- L21 ScCu₂In: r2SCAN density 7.401 g/cm³, mean distance to the nearest neighbour 2.755 Å, lattice constant a 6.362 Å, mean distance from the Sc site to its 8 nearest neighbours 2.755 Å; vs experiment: a = 6.362 Å (MnCu2Al type)
- K₃ClBr₂ (P-3m1, #164), at p = 1.5 GPa: r2SCAN+D4 static dielectric constant 4.3